Computed values

* CuCl2(001), reaction Cu(NH2)* + Cl* → Cu vacancy + CuCl(NH2)(g) at a top Cu atom (originally bonded to 4 Cl), 1.67 nm² cell: HSE06-D3(BJ)//r²SCAN+rVV10 (remark: not checked against measurements; a lower magnetic state may exist; its electronic state is in doubt) desorption energy of the etching product 3.66 eV